Simulation summary

[r²SCAN] SnCa2GeTe4 in P2/m, Pb_{Sn} defect, sublattice concentration 1/4: energy of substitution = -0.54 eV
[HSE06] Ce2Ru2Al in Cmce, (010) surface, 9.9 Å film: theoretical band-gap energy = 0.00 eV
[r²SCAN] Rh2MoW in Pmm2: lattice parameter a = 2.738 Å, unit-cell parameter b = 4.415 Å, c lattice constant = 4.813 Å
[HSE06] Au4PtY5 in P4/mmm, (110) slab, film 5.0 angstroms in thickness: density of electronic states g(E) within roughly 0.2 eV on either side of the Fermi level = 0.687 states/eV per atom
[r²SCAN] SrAg5 in F-43m, Y substituting for Sr, 1 in 4: energy of substitution = -0.04 eV
[EV93] Ga2BaGe2 in P-3m1, (10-11) slab, film 10.0 angstroms in thickness: density of electronic states g(E) within roughly 0.2 eV on either side of the Fermi level = 0.107 states/eV per atom
[r²SCAN+rVV10] MnTe2S6 in C2/m, neutral Vac_{S} defect (next to 1 Mn), cell size N_atoms = 27: net spin magnetization integrated over the cell = 9 μB, max. atomic spin moment ms = 3.698 μB
[MACE-MPA-0 (machine-learned potential)] Zn5Y2Si in P21/m, neutral Vac_{Zn} defect (5-fold site), 32-atom host supercell, chemical potentials taken from the elemental phases: E_f = 1.22 eV
[r²SCAN+SOC] ScBaP2O8 in P-3m1, Sb_{P} defect, sublattice concentration 1/6: density of electronic states g(E) within roughly 0.4 eV on either side of the Fermi level = 0.707 states/eV per atom
[GGA-PBEsol] D019 Ir3Mo, Sb_{Mo} defect, sublattice concentration 1/6: density of electronic states g(E) within roughly 0.4 eV on either side of the Fermi level = 0.589 states/eV per atom
[PBEsol+U] SrZn2P2 in I4/mmm (remark: doubtful: the gap is so narrow that the bands may be inverted): CBM effective mass = 0.26 mₑ
[TASK] GaCuTeS in Cc: harmonic average of the effective mass of holes over crystal directions = 0.346 mₑ